Relaxed structures from a DFT study of Sc on Al's site in Ga3AlAs4 (P-43m)

They can include metastable forms and reference structures, such as a clean host or a free molecule. Learned potentials proposed many of the starting structures, and made any amorphous part.

A periodic cell (Al5As24Ga18Sc, charge -3, net moment 1 μB), relaxed in DD-RSH-CAM with forces of up to 0.12 eV/Å left:
48
Lattice="-5.6712 -5.6712 5.6712 -5.6712 5.6712 5.6712 -5.6712 0 -11.3425" pbc="T T T"
Sc -5.702 0.026 -11.309
As -7.071 1.391 -7.123
Ga -8.48 -2.808 -5.666
Al -5.67 0.014 -5.7
Ga -8.482 2.816 -5.703
As -7.064 -1.373 -4.258
As -9.932 1.421 -4.27
As -9.814 -4.193 -4.162
Ga -14.142 -0.033 -2.851
Ga -2.875 -0.003 -2.885
Ga -11.318 -2.808 -2.824
Ga -5.68 -2.827 -2.837
Ga -8.515 0.023 -2.848
Ga -11.347 2.806 -2.806
As -7.056 -4.231 -1.369
As -9.925 -1.376 -1.392
As -4.258 -1.421 -1.418
As -12.757 1.382 -1.386
As -7.085 1.426 -1.421
As -9.926 4.253 -1.41
Ga -8.508 -2.819 -0.001
Al -11.347 -0.002 0.032
Al -5.67 0.004 -0.027
Ga -8.512 2.825 -0.002
As -9.958 -4.235 1.375
As -12.757 -1.43 1.419
As -7.091 -1.374 1.391
As -9.939 1.429 1.424
As -4.249 1.393 1.381
As -7.092 4.245 1.406
As -1.507 -1.503 1.503
Ga -11.339 -2.835 2.836
Ga -5.677 -2.802 2.806
Ga -8.503 0.024 2.84
Ga -2.875 -0.025 2.85
Ga -5.653 2.82 2.811
Ga -14.128 -0.001 2.881
As -7.176 -4.189 4.143
As -9.956 -1.373 4.252
As -4.283 -1.413 4.283
As -7.077 1.417 4.257
Ga -8.525 -2.806 5.641
Al -11.348 0.007 5.7
Al -5.676 -0.004 5.673
Ga -8.54 2.797 5.679
As -7.065 -1.421 7.062
As -9.938 1.381 7.113
As -9.873 -1.454 9.87
